Q: What does LDA (VWN) give for the Ir-Ga compound Ir<sub>3</sub>Ga [#65]?
A: The N(E) within ~0.2 eV of E<sub>F</sub> is 0.744 states/eV per atom and the avg. Fermi velocity v<sub>F</sub> is 4.804 10⁵ m/s.

Q: What does PBEsol give for SrPtTe (strontium platinum telluride) [#109]?
A: The N(E) within ~0.2 eV of E<sub>F</sub> is 0.260 states/eV per atom, the polycrystalline shear modulus in the Voigt-Reuss-Hill approximation is 22.14 GPa, the modulus of elasticity (Hill average) is 60.29 GPa, the C<sub>11</sub> is 102.8 GPa, the C<sub>12</sub> is 40.46 GPa and the C<sub>13</sub> is 59.27 GPa.